First-principles data

a-HfO2–Ca3Co interface / r2SCAN meta-GGA (remark: a learned potential made the glass; this method failed a lab check: effective work function on HfO₂) / effective work function of the metal on the dielectric 3.303 eV
a-HfO2–crystalline MoWN2 interface, interfacial oxygen 2 nm⁻² / r2SCAN meta-GGA (remark: a learned potential made the glass; this method failed its lab check) / effective work function of the metal on the dielectric 4.405 eV
a-HfO2–Ni3Mo interface / r2SCAN meta-GGA (remark: a learned potential made the glass; this method failed a lab check: effective work function on HfO₂) / effective work function of the metal on the dielectric 4.280 eV
a-ZrO2–crystalline Mo3YN4 interface, interfacial oxygen 2 nm⁻² / r2SCAN meta-GGA (remark: a learned potential made the glass; this method failed its lab check) / effective work function of the metal on the dielectric 4.127 eV
a-ZrO2–largely disordered Ba3Nb interface, interfacial oxygen 4.5 nm⁻² / r2SCAN meta-GGA (remark: a learned potential made the glass; this method failed its lab check) / effective work function of the metal on the dielectric 3.653 eV
a-Al2O3–crystalline Zr3MoN4 interface, interfacial oxygen 7 nm⁻² / r2SCAN meta-GGA (remark: a learned potential made the glass; this method failed its lab check) / effective work function of the metal on the dielectric 5.139 eV
a-HfSiO4–Ti3Au interface / r2SCAN meta-GGA (remark: a learned potential made the glass; this method failed a lab check: effective work function on HfO₂) / effective work function of the metal on the dielectric 4.034 eV
a-SiO2–Ni3Y interface / r2SCAN meta-GGA (remark: a learned potential made the glass) / effective work function of the metal on the dielectric 3.618 eV / metal work function after separation from the dielectric 2.946 eV
Sn3Cr on amorphous Al2O3 / r2SCAN meta-GGA (remark: a learned potential made the glass; this method failed a lab check: effective work function on HfO₂) / effective work function of the metal on the dielectric 4.234 eV
a-HfO2–Ru3Ir interface / r2SCAN meta-GGA (remark: a learned potential made the glass; this method failed a lab check: effective work function on HfO₂) / effective work function of the metal on the dielectric 4.456 eV
a-ZrO2–crystalline MoZrN2 interface, interfacial oxygen 4.5 nm⁻² / r2SCAN meta-GGA (remark: a learned potential made the glass; this method failed its lab check) / effective work function of the metal on the dielectric 4.474 eV
a-ZrO2–largely disordered Ca3Ru interface, interfacial oxygen 4.5 nm⁻² / r2SCAN meta-GGA (remark: a learned potential made the glass; this method failed its lab check) / effective work function of the metal on the dielectric 3.212 eV
a-HfO2–crystalline ScZrN2 interface, interfacial oxygen 2 nm⁻² / r2SCAN meta-GGA (remark: a learned potential made the glass; this method failed its lab check) / effective work function of the metal on the dielectric 4.099 eV
a-Al2O3–largely disordered AuLa interface / r2SCAN meta-GGA (remark: a learned potential made the glass; this method failed its lab check) / effective work function of the metal on the dielectric 3.485 eV
a-ZrO2–Ca interface / r2SCAN meta-GGA (remark: a learned potential made the glass; this method failed a lab check: effective work function on HfO₂) / effective work function of the metal on the dielectric 3.549 eV
a-Al2O3–crystalline HfC interface, interfacial oxygen 7 nm⁻² / r2SCAN meta-GGA (remark: a learned potential made the glass; this method failed its lab check) / effective work function of the metal on the dielectric 4.092 eV